Compound & Space group & Case & Method & Remark & Result \\
\hline
dissociation of adsorbed SiH4 into adsorbed SiH3 and H on the Si-terminated C54-TiSi2(111) surface precovered with 10.3 CH3/nm² & - & surface cell area 1.36 nm² & harmonic transition-state theory on r2SCAN+rVV10//rev-vdW-DF2 & the same calculation in rev-vdW-DF2 missed its lab check on clean surfaces' barriers; the surface itself rearranges; the layer has a lower arrangement that the search missed; may include a further rebuilding of the surface & decadic logarithm of the forward rate coefficient in s⁻¹ at 200 °C 2.1; decadic logarithm of the forward rate coefficient in s⁻¹ at 300 °C 3.4; decadic logarithm of the forward rate coefficient in s⁻¹ at 400 °C 4.4 \\
Al_Zr–V_O pair at the 180° domain wall lying in the (010) plane of the polar o-phase (Pca2₁) of ZrO2 & - & wall without tetragonal-mode reversal or polar-layer shift, moving with O kept inside its metal tetrahedron, one q = +1 complex per 54 Å² of wall, located at (0, 0, 0) and (-0.25, -0.25, 0.25) in the non-polar parent cell, 3-fold O site & LDA on r2SCAN+rVV10 geometries & not checked against measurements; the wall slides freely from some places; uncorrected for its images' field, which can attract the wall; may be far too low, as this method favours a form midway through the step & domain-wall step barrier through the defect, easier direction 0.013 eV; activation energy of the single wall step that crosses the defect, taken in the harder direction 0.471 eV \\
clean Ir(111) single-crystal surface & - & ordered monolayer of the thiol C10H5F17S (R-SH → RS* + ½ H2, R = 1H,1H,2H,2H-perfluorodecyl), Γ = 2.62 molecules nm⁻², 1/cell & rev-vdW-DF2 & this kind of calculation missed its lab check & height of the monolayer's topmost atom above that of the uncoated surface, excluding hydrogen atoms 11.4 Å \\
F-modified hydroxylated m-HfO2(-111) (2.3 terminal + 2.3 bridging OH/nm², 3.1 OH/nm² replaced by F) & - & recoil ejection of HfF from the surface, E_kick = 20.18 eV away from the surface along its normal, on HfF as a whole incl. bridging ligands, single run, 6 Hf-O and 1 F-Hf anchoring bonds, Hf 2.01 Å below the topmost atom, 1.31 nm² cell, 0 K, fragment tracked as kicked atoms with attached ligands, dissociated ones removed & r2SCAN molecular dynamics & may be off, as the trajectory didn't conserve energy well & fragment magnetic moment from atomic-sphere integration, t = 11.8 fs 0.00 Bohr magnetons; fragment magnetic moment from atomic-sphere integration, t = 25.3 fs 0.00 Bohr magnetons; fragment magnetic moment from atomic-sphere integration, t = 38.8 fs 0.00 Bohr magnetons; fragment magnetic moment from atomic-sphere integration, t = 56.8 fs 0.00 Bohr magnetons; fragment magnetic moment from atomic-sphere integration, t = 75.95 fs 0.00 Bohr magnetons; fragment magnetic moment from atomic-sphere integration, t = 101.45 fs 0.00 Bohr magnetons \\
isolated Na adatom on H-terminated Si(100)-(2×1) (one H per dimer atom) & - & - & transition-state theory on HSE06//r2SCAN+rVV10 with r2SCAN+rVV10's prefactor & the same calculation in r2SCAN+rVV10 missed its lab check on barriers; may depend on the cell and k-mesh; only a scale, as the barrier is under 3 kT & jump rate per path along the easiest diffusion direction at 25 °C 6.3e+10 s⁻¹; jump rate per path along the easiest diffusion direction at 100 °C 1.1e+11 s⁻¹; jump rate per path along the easiest diffusion direction at 250 °C 1.9e+11 s⁻¹; jump rate per path along the easiest diffusion direction at 400 °C 2.7e+11 s⁻¹ \\
the aqueous cleavage of the Ge-Ge bond of GeH2(GeH3)-GeH3 (a cluster model of germanium) by OH⁻ & - & 2 further explicit waters, etchant at 1 mol/L, direct path with no adduct & r2SCAN-D4/SMD//B3LYP-D4 & this method missed its lab check & Gibbs free energy of the reactant complex relative to the separated reactants at 25 °C 27.1 kJ mol⁻¹; Gibbs free energy of the intermediate (bond cleaved, new group on the central atom) relative to the separated reactants at 25 °C 70.2 kJ mol⁻¹; relative Gibbs energy of TS2 (hydrogen transfer, 25 °C, separated reactants as zero) 82.5 kJ mol⁻¹; free energy of the product complex with respect to the isolated reactants at 25 °C 37.4 kJ mol⁻¹ \\
beta-silicon nitride & - & C_Si-C_Si, total magnetic moment 0 μB for q = 0 and 1 μB for q = -1, metastable configuration at q = 0 & DD-r2SCAN & one charge is never the lowest (negative U); the pair isn't bound at some charges & trap level E_t − E_v (−1/0) 3.36 eV; trap depth E_c − E_t (−1/0) 3.59 eV \\
bilayer of GaSe-type GaInSe2 (Se-Ga-In-Se from the bottom) on SnSe2 in AbC CaaC stacking & - & stacking listed bottom to top, anions in uppercase, layers strained to a common in-plane lattice constant & rev-vdW-DF2 & not checked against measurements; sensitive to the choice of valence shells & energy relative to AbC AbbA stacking 92.32 meV per unit cell; vertical distance between the nearest atomic planes of adjacent layers 3.810 Å \\
tantalum mononitride & P-62m & Cd diffusion by exchange with a vacancy, substitutional on the Ta site, paired with V_Ta & optB86b-vdW on r2SCAN geometries & the same calculation in r2SCAN missed its lab check; may not be converged with the cell's size & diffusion activation energy at constant vacancy concentration 4.51 eV \\
surface reaction Rh(CH2CHCH2)(CO)2(ads) + O(ads) → Rh(CH2CHCH2)(CO)(ads) + CO2(ads) on Rh(111) bearing 7.9 preadsorbed O per nm² & - & surface cell area 1.01 nm² & r2SCAN+rVV10//rev-vdW-DF2 & the same calculation in rev-vdW-DF2 missed its lab check on clean surfaces' barriers; the layer rearranges into a higher form than its reference, and a lower one may exist; the search may have missed a lower arrangement of the layer; the clean surface's value is doubtful; the slab's lower magnetic state isn't used & difference in gas-referenced transition-state energy between the covered and clean surfaces (covered − clean) 1.91 eV \\
MgZn7Se8 & F-43m & Ir_Mg center, ordered phase of the alloy & DFT (r2SCAN) & this charge state isn't settled & Bader charge of the Ir atom in charge state +1 0.27 e \\
Ni2Si & Pnma & Sn migration by the interstitial mechanism, axes b < a < c & DFT (r2SCAN) & - & Bader charge of Sn in the lowest-energy configuration 0.59 e; m_Sn, lowest-energy state 0 Bohr magnetons; ΔV_rel (ground state) 27.8 Å^3; d_min(Sn-Ni) in the lowest-energy configuration 2.43 Å; d_min(Sn-Si) in the lowest-energy configuration 2.79 Å \\